Calculated properties

* Ag₃Sn₂Si₃P₆ (#217): G0W0 from r2SCAN G0W0 Fermi surface complexity factor for electrons 5.3, G0W0 electron effective mass along the lightest direction 0.34 m_e, largest principal electron effective mass (G₀W₀) 0.34 m_e, assured N_v*K* for electrons from one-shot GW 5.3, assured conduction-band density of states effective mass in the G0W0 approximation 1.02 m_e
* IrSb₂ (#14): G0W0 from r2SCAN G0W0 Fermi surface complexity factor for electrons 4.5, G0W0 electron effective mass along the lightest direction 0.46 m_e, largest principal electron effective mass (G₀W₀) 2.07 m_e, assured N_v*K* for electrons from one-shot GW 3.6, assured conduction-band density of states effective mass in the G0W0 approximation 2.07 m_e